First-principles data

Q: What does r2SCAN+rVV10 give for the 197Au nuclear gamma resonance (NGR) spectrum of LaAu$_3$(CN)$_6$·3H$_2$O (space group No. 193)?
A: The quadrupole splitting (QS) at the Au site is -8.71 mm/s, the V$_{zz}$(Au) is -81.8 ×10²¹ V/m² and the EFG asymmetry parameter η at the Au site is 0.14.

Q: What does r2SCAN meta-GGA give for AuMg$_2$Sn (space group No. 123)?
A: The modulus of the gold nuclear quadrupole coupling e²Qq/h is 128 MHz and the highest nuclear quadrupole resonance frequency of gold is 64.0 MHz.

Q: What does r2SCAN meta-GGA give for the 197Au nuclear gamma resonance (NGR) spectrum of AuGa$_3$Ni$_4$ (space group No. 123)?
A: The quadrupole splitting (QS) at the Au site is -1.01 mm/s, the V$_{zz}$(Au) is -9.57 ×10²¹ V/m² and the EFG asymmetry parameter η at the Au site is 0.00.

Q: What does r2SCAN meta-GGA give for CrWZr (space group No. 74) (remark: The state that began with all its spins parallel has lost its moments, and lies 49 meV per spin above this order in r2SCAN, which is far less than parallel spins do in the model. So its spins don't follow the model, and none of these values can be relied on)?
A: The mean spins by Hirshfeld partitioning (Cr) is 1.82 μB.

Q: What does GW (G0W0 from r2SCAN) give for AgHg2AlS4 (space group I-42m)?
A: The theoretical minimum direct band gap is 1.78 eV, the theoretical SOC-corrected band gap is 1.76 eV and the theoretical lowest direct bandgap including spin-orbit interaction is 1.76 eV.

Task: estimate the r2SCAN+rVV10 result for WSi$_2$(001) grown on In$_2$O$_3$(100) (remark: this method failed a lab check: work of separation).
Answer: separation work 2.01 J m-2

Task: estimate the r2SCAN meta-GGA result for Gd2Zn(SO4)2(TeO3)2 (space group P-1) (at 300 K).
Answer: median mean free path of heat-carrying phonons 19 nm and κ-weighted median phonon relaxation time 7.6 ps

Task: estimate the r2SCAN+SOC result for CoIrSr$_2$ (space group No. 160).
Answer: MAE per unit volume 3.21 MJ/m³ and magneto-crystalline anisotropy energy E$_{MCA}$ 2.4 meV per magnetic atom

Q: What does r2SCAN with HSE06 band edges give for a substitutional niobium impurity at the hafnium site in ordered CaHf$_{0.5}$Zr$_{0.5}$O$_3$ (space group No. 14) (in the growth limit that most favours this defect) (remark: further charges may be stable)?
A: The E$_{form}$ (E$_F$ at midgap) is -1.02 eV.

Task: estimate the r2SCAN+SOC result for FeNi$_2$Pd$_8$ (space group No. 12).
Answer: MAE per unit volume 0.35 MJ/m³, magneto-crystalline anisotropy energy E$_{MCA}$ 0.11 meV per magnetic atom, anisotropy field 1.5 T, hardness parameter κ 1.12 and upper limit of the energy product 70 kJ/m³

Task: estimate the r2SCAN meta-GGA result for AuGe$_3$La (space group No. 107).
Answer: V$_{zz}$(Au) -7.73 ×10²¹ V/m² and EFG asymmetry parameter η at the Au site 0.00

Task: estimate the r2SCAN+rVV10 result for Y$_5$Si$_3$(10$\bar{1}$0) grown on NbP(001) (remark: the work of separation and contact potential missed their lab checks).
Answer: separation work 2.44 J m-2 and contact potential across the interface -1.52 eV

Task: estimate the r2SCAN meta-GGA result for AlIrTi$_4$ (space group No. 12).
Answer: number of interstitial electrons per formula unit 0.18

Task: estimate the r2SCAN meta-GGA result for Ca$_2$Ga$_3$PdZn$_4$ (space group No. 115).
Answer: shear modulus G 19.7 GPa, modulus of elasticity in tension 54.0 GPa and A^U 1.1

Task: estimate the r2SCAN meta-GGA result for ordered Ba$_{0.5}$Ca$_{0.5}$Au (space group No. 123).
Answer: V$_{zz}$(Au) -4.60 ×10²¹ V/m², EFG asymmetry parameter η at the Au site 0.00, modulus of the gold nuclear quadrupole coupling e²Qq/h 60.8 MHz and highest nuclear quadrupole resonance frequency of gold 30.4 MHz

Task: estimate the r2SCAN meta-GGA result for the 197Au nuclear gamma resonance (NGR) spectrum of Au$_4$Cs$_6$H (space group No. 128).
Answer: quadrupole splitting (QS) at the Au site -1.69 mm/s, V$_{zz}$(Au) -15.3 ×10²¹ V/m² and EFG asymmetry parameter η at the Au site 0.49

Q: What does r2SCAN with HSE06 band edges give for a hafnium-on-germanium antisite defect in GeHf$_3$O$_8$ (space group No. 121) (in the growth limit that most favours this defect) (remark: further charges may be stable)?
A: The E$_{form}$ (E$_F$ at midgap) is 0.85 eV.

Q: What does r2SCAN meta-GGA give for the 193Ir nuclear gamma resonance (NGR) spectrum of IrNTa$_3$ (space group No. 63)?
A: The quadrupole splitting (QS) at the Ir site is 5.17 mm/s, the V$_{zz}$(Ir) is 32.6 ×10²¹ V/m² and the EFG asymmetry parameter η at the Ir site is 0.42.

Q: What does r2SCAN+rVV10 give for Cs3K3HgCl8 (space group R-3m)?
A: The V$_{zz}$(Hg) is 1.98 ×10²¹ V/m², the EFG asymmetry parameter η at the Hg site is 0.00, the modulus of the mercury nuclear quadrupole coupling e²Qq/h is 18.5 MHz and the highest nuclear quadrupole resonance frequency of mercury is 9.26 MHz.

Task: estimate the r2SCAN meta-GGA result for AgNi$_2$O$_6$Te (space group No. 1).
Answer: mean-field ordering temperature 145 K and asymptotic Curie temperature -158 K

Task: estimate the r2SCAN+SOC result for CdMnCl4 (space group R-3m).
Answer: orbital contribution to the Mn magnetic moment with spins oriented along the c axis 0.005 μB and m$_{orb}$(Mn) for M ∥ a 0.004 μB

Q: What does r2SCAN meta-GGA give for Mo$_{34}$Ni$_8$Zr$_{58}$ glass (remark: a learned potential made the glass)?
A: The modulus of elasticity in tension is 69.046 GPa.

Task: estimate the GW (G0W0 from r2SCAN) result for AgCuGa$_2$Se$_4$ (space group No. 82).
Answer: theoretical minimum direct band gap 1.35 eV, theoretical SOC-corrected band gap 1.33 eV and theoretical lowest direct bandgap including spin-orbit interaction 1.33 eV

Task: estimate the HSE06+SOC result for electrons in Cs3Ta(O2)4 (space group I-42m).
Answer: S at carrier concentration 1e+18 cm⁻³ and T = 900 K -746 μV K⁻¹, S at carrier concentration 1e+19 cm⁻³ and T = 900 K -548 μV K⁻¹, S at carrier concentration 1e+20 cm⁻³ and T = 900 K -351 μV K⁻¹ and S at carrier concentration 1e+21 cm⁻³ and T = 900 K -164 μV K⁻¹